{"compound": "TlH5P2O8", "space_group": "C2/c", "system": "holes", "method": "r2SCAN+SOC", "remark": "The holes are so heavy that they may hop rather than move in bands, which the calculation assumes", "highest power factor over relaxation time (600 K) [×10¹⁰ W/(m K² s)]": 8.1, "highest power factor over relaxation time (900 K) [×10¹⁰ W/(m K² s)]": 8.6}
{"compound": "NH4GaF4", "space_group": "I4/mcm, no. 140", "system": "valence-band holes", "method": "HSE06+SOC", "highest power factor over relaxation time (300 K) [×10¹⁰ W/(m K² s)]": 9.5}
{"compound": "BiTa7O19", "space_group": "P-6c2, no. 188", "system": "valence-band holes", "method": "r2SCAN+SOC", "highest power factor over relaxation time (300 K) [×10¹⁰ W/(m K² s)]": 11, "highest power factor over relaxation time (600 K) [×10¹⁰ W/(m K² s)]": 16, "highest power factor over relaxation time (900 K) [×10¹⁰ W/(m K² s)]": 18}
{"compound": "Zn3In2S6", "space_group": "P3m1, no. 156", "system": "n-type conduction", "method": "HSE06+SOC", "highest power factor over relaxation time (with a coefficient of at least 100 microvolt per K, 600 K) [×10¹⁰ W/(m K² s)]": 4.2, "highest power factor over relaxation time (with a coefficient of at least 100 microvolt per K, 900 K) [×10¹⁰ W/(m K² s)]": 6.9}
{"compound": "ordered SnSe0.2S0.8", "space_group": "C2/m, no. 12", "system": "valence-band holes", "method": "HSE06+SOC", "highest power factor over relaxation time (600 K) [×10¹⁰ W/(m K² s)]": 42, "highest power factor over relaxation time (900 K) [×10¹⁰ W/(m K² s)]": 80}
{"compound": "HfCuSiAs", "space_group": "P4/nmm", "system": "electrons", "method": "r2SCAN+SOC", "remark": "The undoped crystal's own electrons and holes change the coefficient by 10 μV/K or more up to 10²¹ per cm³ at 300 K, up to 10²¹ at 600 K and up to 10²¹ at 900 K, and the second set's often at heavier doping and lower temperature too. Those values hang on the overlap, and on giving electrons and holes the same relaxation time. r2SCAN can close a real gap", "highest power factor over relaxation time (300 K) [×10¹⁰ W/(m K² s)]": 0.74}
{"compound": "Zn2TiO4", "space_group": "Fd-3m, no. 227", "system": "n-type conduction", "method": "HSE06+SOC", "highest power factor over relaxation time (300 K) [×10¹⁰ W/(m K² s)]": 29, "highest power factor over relaxation time (600 K) [×10¹⁰ W/(m K² s)]": 39, "highest power factor over relaxation time (900 K) [×10¹⁰ W/(m K² s)]": 38}
{"compound": "Rb3CuO2", "space_group": "P21/c, no. 14", "system": "valence-band holes", "method": "r2SCAN+SOC", "remark": "The undoped crystal's own electrons and holes change the coefficient by 10 μV/K or more up to 10¹⁸ per cm³ at 900 K, and the second set's often at heavier doping and lower temperature too. Those values hang on the gap, and on giving electrons and holes the same relaxation time. r2SCAN usually makes a gap too narrow. HSE06 gives these bands a gap of 3.05 eV; The holes are so heavy that they may hop rather than move in bands, which the calculation assumes", "highest power factor over relaxation time (300 K) [×10¹⁰ W/(m K² s)]": 1.4, "highest power factor over relaxation time (600 K) [×10¹⁰ W/(m K² s)]": 1.3, "highest power factor over relaxation time (900 K) [×10¹⁰ W/(m K² s)]": 1.2}